Simulation summary

- ScCoZn (P31m), Pt(Co) (next to 6 Sc and 3 Zn), 1 in 9: TM DOS within ~0.4 eV of E_F 0.767 states/eV per atom
- Al5BN3As3 (P3m1): DFT-LDA DOS within ~0.4 eV of E_F 0.110 states/eV per atom
- BaCuSi (P213), Y(Ba), 1 in 8: HSE06 hybrid DFT DOS within ~0.4 eV of E_F 0.415 states/eV per atom
- Fe2Co2PtNi3 (Pmm2): SCAN+rVV10 DOS within ~0.4 eV of E_F 0.584 states/eV per atom, spin polarization P close to the Fermi level -53.73 %, highest spin moment of any atom 3.221 μB
- Ti4CrAlC2 (P-6m2): r2SCAN meta-GGA DOS within ~0.4 eV of E_F 0.519 states/eV per atom, spin polarization P close to the Fermi level 15.85 %, highest spin moment of any atom 3.133 μB
- Mg4RhCu3 (P4/mmm): HSE06 hybrid DFT DOS within ~0.4 eV of E_F 0.331 states/eV per atom
- In5Al (Fmmm), neutral In vacancy (10-fold site), 24-atom cell: DFT (PBEsol) DOS within ~0.4 eV of E_F 0.477 states/eV per atom
- ordered YAs0.75Sb0.25 (Cmmm): rMS-RPBEl DOS within ~0.4 eV of E_F 0.122 states/eV per atom
- Cs2KVCl6 (Fm-3m): DFT (PBEsol) (remark: doubtful: the average over energy may be far from the value at the Fermi level itself, and can even change the other way) DOS within ~0.4 eV of E_F 0.412 states/eV per atom
- Sc4As3S (Cmmm): DFT (PBEsol) DOS within ~0.4 eV of E_F 0.264 states/eV per atom
- La2Pt3Ga4Al (P-4m2), Ba(La), 1 in 8: HSE06 hybrid DFT DOS within ~0.4 eV of E_F 0.462 states/eV per atom
- Ta6Cr5Mn (Immm): r2SCAN meta-GGA DOS within ~0.4 eV of E_F 0.942 states/eV per atom